Simulation summary

ordered GaSe0.5S0.5, neutral S_{Se} in a sheet, 36-atom cell / HSE06@PBE / calculated maximum gap around the Fermi energy: 3.046 eV / calculated energy gap between occupied and unoccupied states: 3.046 eV
C15 TiCo2 (space group Fd-3m) / PBEsol / unit-cell parameter a: 6.553 angstrom [experiment: a = 6.692 Å (MgCu2 type (C15))]
lead, (001) film, about 7 Å thick, with Bi for the outermost Pb / BLYP / calculated energy band gap: 0.00 eV
lithium hexafluorohafnate (10-10) surface (space group P-31m, trigonal), 12.9 Å film / r²SCAN / valence band maximum below the vacuum level: 9.27 eV
KLiSnN2 (space group P-4m2, tetragonal) / PBEsol / bulk modulus: 58 GPa
W3MoSe6Te2 (space group Pm) / PBE / electron band mass: 0.65 m_0
Rh2Co2NiPtAl6 (space group Imm2, orthorhombic) / PBEsol / ΔH_f: -0.79 eV per atom
hexagonal gallium(II) sulfide / PBE+D3(BJ) / calculated maximum gap around the Fermi energy: 1.546 eV / calculated energy gap between occupied and unoccupied states: 1.546 eV [experiment: band gap = 2.5 eV]
InGaAlSb3 (010) surface (space group Cm, monoclinic), 19.9 Å film / r²SCAN / E_vac − E_CBM: 3.96 eV
Fe3Co2Ni (space group P4/mmm, tetragonal) / PET-OMat-S (machine-learned potential) / Hill shear modulus: 36.16 GPa / polycrystalline Young's modulus (Hill): 101.0 GPa / C11: 171.7 GPa / C12: 170.9 GPa / C13: 150.7 GPa / C33: 184.4 GPa
cesium manganese iodide (space group P63/mmc, hexagonal) / PBE / calculated maximum gap around the Fermi energy: 1.843 eV / calculated energy gap between occupied and unoccupied states: 1.843 eV
PbPd2As2 (space group P4/nmm, tetragonal), neutral V_{Pb}, 30-atom cell, from the pure elements / PBE / formation energy E_f: 0.81 eV